DFT results

AuAgBa4 (space group C2/c) | r2SCAN+rVV10 | interlayer spacing in the crystal: 9.30 angstrom | shortest interlayer contact distance d_min: 4.66 angstrom
AgGeO3 (space group Pmma) | r2SCAN+rVV10 | interlayer spacing in the crystal: 3.76 angstrom | shortest interlayer contact distance d_min: 2.97 angstrom
IrCa2Ba (space group Cmcm) | r2SCAN+rVV10 | interlayer spacing in the crystal: 6.59 angstrom | shortest interlayer contact distance d_min: 4.14 angstrom
AuGe2Se2 (space group C2/m) | r2SCAN+rVV10 | interlayer spacing in the crystal: 10.40 angstrom | shortest interlayer contact distance d_min: 3.65 angstrom
TaMnTe5 (space group Cmcm) | r2SCAN+rVV10 | interlayer spacing in the crystal: 6.84 angstrom | shortest interlayer contact distance d_min: 4.00 angstrom
GeOSe (space group C2) | r2SCAN+rVV10 | interlayer spacing in the crystal: 5.36 angstrom | shortest interlayer contact distance d_min: 3.39 angstrom
Pt2SbS6 (space group C2/m) | r2SCAN+rVV10 | interlayer spacing in the crystal: 5.61 angstrom | shortest interlayer contact distance d_min: 3.47 angstrom
Nb3SeBr7 (space group P3m1) | r2SCAN+rVV10 | interlayer spacing in the crystal: 6.43 angstrom | shortest interlayer contact distance d_min: 3.55 angstrom
P (space group Cmce) | r2SCAN+rVV10 | interlayer spacing in the crystal: 5.35 angstrom | shortest interlayer contact distance d_min: 3.71 angstrom
AuMo6Te6 (space group C2) | r2SCAN+rVV10 | interlayer spacing in the crystal: 8.05 angstrom | shortest interlayer contact distance d_min: 3.88 angstrom
MnMo2F12 (space group P-1) | r2SCAN+U+rVV10 | interlayer spacing in the crystal: 8.22 angstrom | shortest interlayer contact distance d_min: 2.65 angstrom
PdBa6N (space group C2/m) | r2SCAN+rVV10 | interlayer spacing in the crystal: 6.71 angstrom | shortest interlayer contact distance d_min: 4.63 angstrom